Computed values

r2SCAN+rVV10 gives the reaction Mg-O-H* + Ti(OMe)4 → Mg-O-Ti(OMe)3* + MeOH (next cycle's ligand exchange; following O-H* + MgCp2 → O-Mg(C5H5)* + CpH and then O-Mg(C5H5)* + H2O → O-Mg(OH)* + CpH; the grafted Mg is bonded to two O and one OH of the surface) on low-cristobalite SiO2(101) carrying 4.9 single (Q³) SiOH groups per 100 Å² (simulation box cross-sectional area: 1.63 nm2) (remark: not checked against measurements; the starting surface has a lower form) a pre-reaction adsorption energy (negative = energetically favorable) of -2.14 eV, a ΔE_rxn (separated reactants → separated products) of -0.85 eV, a net energy change for adsorption plus surface reaction, starting from separated reactants and excluding product desorption of -1.77 eV and a volatile by-product desorption energy of 0.92 eV.